Calculations on Co3 Li4 O16 Sb2 Ti3 in Cm, #8 with r2SCAN+rVV10, calibrated yield an IS (121Sb) of 7.12 mm/s.